Calculated properties

MgLa₂HfO₆ (R-3), fixed MgLa₂GeO₆ cell / RS-DDH / computed lowest direct bandgap 6.915 eV
Pb₇SSe₅Te (R3m) / DFT (r2SCAN) / computed lowest direct bandgap 0.682 eV
lanthanum zirconate (La₂Zr₂O₇) (C2/m), (001) plane strained biaxially by +3% / hybrid DFT (HSE06) / computed lowest direct bandgap 5.617 eV / elastic strain energy 15.24 meV/atom / direction-averaged in-plane stress σip (positive for tension) 4.348 GPa
SbAlO₃ (Cm) / hybrid DFT (HSE06) / computed lowest direct bandgap 3.994 eV / median optical excitation energy 8.765 eV
iodine pentafluoride (IF₅) (Cmc2₁), pressurized to 2 GPa / CAM-B3LYP / computed lowest direct bandgap 9.444 eV
Mg₂SnTe₄ (I-42m) / evGW0@PBEsol / computed lowest direct bandgap 2.409 eV
TiBr₂I₂ (Cmmm), [001], [100] shear strain component = +1.8% / CAM-B3LYP / computed lowest direct bandgap 4.008 eV
CaZrSiGeO7 (P1), -1.6% biaxial strain in the (001) plane / hybrid DFT (HSE06) / computed lowest direct bandgap 6.571 eV / elastic strain energy 5.019 meV/atom / direction-averaged in-plane stress σip (positive for tension) -3.693 GPa
SiH4 (C2/c) / r²SCAN+D3(BJ) / computed lowest direct bandgap 6.926 eV
carbon ditelluride (CTe₂) (Pnma) / DD-r²SCANH / computed lowest direct bandgap 2.249 eV
Zr₄Au₄AlGa₃ (P-43m), uniaxial strain ∥ [001]: +2% / hybrid DFT (HSE06) / computed lowest direct bandgap 0.876 eV / median optical excitation energy 3.091 eV / elastic strain energy 2.879 meV/atom / stress along the uniaxial loading direction (positive for tension) 2.249 GPa
Sr₂Mg₂SiGe (Pmc2₁) / hybrid DFT (HSE06) / computed lowest direct bandgap 0.433 eV / median optical excitation energy 2.644 eV
NaBrF₆ (R-3m) / optB88-vdW / computed lowest direct bandgap 3.375 eV
W₂CrSe₄Te₂ (P3m1), (0001) plane strained biaxially by -0.75% / evGW@r²SCAN / computed lowest direct bandgap 0.850 eV
RbMgP (P4/nmm) / hybrid DFT (HSE06) / computed lowest direct bandgap 2.353 eV / Hill shear modulus 19.64 GPa / Hill-averaged Young's modulus 47.50 GPa / stiffness matrix element C11 74.76 GPa / stiffness matrix element C12 9.65 GPa / stiffness matrix element C13 15.18 GPa
Sr2ScNbO6 (I4/m) / GW (G₀W₀@r²SCAN) / computed lowest direct bandgap 4.810 eV